DFT results

formula & symmetry & system & functional & remark & energy of formation [eV per atom] & measured \\
\hline
ordered Zr$_{0.5}$Ti$_{0.5}$Ge & Amm2 & - & PBEsol & doubtful: it includes the strain energy of another functional's geometry & -0.59 & - \\
PdPtTe2 & R3m & - & PET-MAD-S 1.6 (machine-learned potential) & - & -0.34 & - \\
monoclinic ZrO2 & P21/c & - & PBE & doubtful: it includes the strain energy of another functional's geometry & -3.44 & formation enthalpy -1097.5 kJ/mol (baddeleyite, 298.15 K) \\
C11b NbSi2 & I4/mmm & - & PET-OMat-S (machine-learned potential) & - & -0.42 & NbSi2 (P6222): formation enthalpy -134.2 kJ/mol \\
Au$_6$SbAsS$_6$ & R3 & - & LAK & doubtful: it includes the strain energy of another functional's geometry & -0.20 & - \\
InGa5AsSb5 & Cm & - & LAK & doubtful: it includes the strain energy of another functional's geometry & -0.28 & - \\
Hf$_2$Ti$_2$VN$_5$ & I4mm & - & SevenNet-0 (machine-learned potential) & - & -1.61 & - \\
B1 RbCl & - & - & LAK & doubtful: it includes the strain energy of another functional's geometry & -2.30 & formation enthalpy -435.4 kJ/mol (298 K) \\
AuAgAl & R3m & - & PBE & doubtful: it includes the strain energy of another functional's geometry & -0.14 & - \\
VSn$_3$S$_8$ & P$\bar{3}$m1 & sheet, 1 layer & PBE+D3(BJ) & doubtful: the cell's symmetry or starting geometry may have kept it from a lower structure & -0.49 & - \\
GeCrTe3 & R-3 & sheet, 1 layer & LDA & doubtful: it includes the strain energy of another functional's geometry & -0.03 & - \\
InGaSc$_2$O$_6$ & R3 & - & SevenNet-l3i5 (machine-learned potential) & - & -2.57 & - \\
ordered Hf$_{0.875}$Zr$_{0.125}$C & P4/mmm & - & PW91 & doubtful: it includes the strain energy of another functional's geometry & -1.01 & - \\
ordered In$_{0.5}$Ga$_{0.5}$Se & R3m & - & revPBE+D3(BJ) & - & -0.49 & - \\
Cd$_4$Hg$_2$SeS$_5$ & P3m1 & - & PBE & - & -0.46 & - \\
MoReS$_4$ & Pmma & - & PET-OMat-S (machine-learned potential) & doubtful: it includes the strain energy of another functional's geometry & -0.60 & - \\